Co2PdNb4Se12 (C2/m) was studied in r²SCAN+rVV10, where its band center ε_4p − EF of occupied Se states equals -3.20 eV. La6SbAs3Se2 (C2/m) was studied in r²SCAN+rVV10, where its band center ε_4p − EF of occupied Se states equals -4.06 eV. AgCu2SiS4 (#121) was studied in r2SCAN, where its band center ε_3p − EF of occupied S states equals -3.77 eV. Within r²SCAN+rVV10, Sn3Se3S (#63) is found to have a band center ε_3p − EF of occupied S states of -2.75 eV. Bi4CuTe7 (#164) was studied in r²SCAN+rVV10, where its band center ε_5s − EF of occupied Te states equals -10.87 eV, its number of 5p electrons per tellurium atom in filled states equals 4.3 and its band center ε_5p − EF of occupied Te states equals -2.45 eV. BaLa4S6 (#63) was studied in r²SCAN+rVV10, where its band center ε_3p − EF of occupied S states equals -3.90 eV. Within r2SCAN, InRh2Te3 (#164) is found to have a band center ε_5s − EF of occupied Te states of -11.36 eV, a number of 5p electrons per tellurium atom in filled states of 4.0 and a band center ε_5p − EF of occupied Te states of -3.06 eV. Within r²SCAN+rVV10, In4BiTe2 (#12) is found to have a band center ε_6p − EF of occupied Bi states of -2.84 eV, a number of 5s electrons per tellurium atom in filled states of 1.7, a band center ε_5s − EF of occupied Te states of -11.68 eV, a number of 5p electrons per tellurium atom in filled states of 4.2 and a band center ε_5p − EF of occupied Te states of -3.27 eV. Within r²SCAN+rVV10, KYbSe2 (#166) is found to have a band center ε_4p − EF of occupied Se states of -1.59 eV. Within r²SCAN+rVV10, Rb3Na2US6 (#12) is found to have a band center ε_3p − EF of occupied S states of -1.28 eV. Within r²SCAN+rVV10, Ag3AsSe4 (#121) is found to have a band center ε_4p − EF of occupied Se states of -3.10 eV. Within r2SCAN, YCuAs2 (I4/mmm) is found to have a band center ε_4p − EF of occupied As states of -3.29 eV.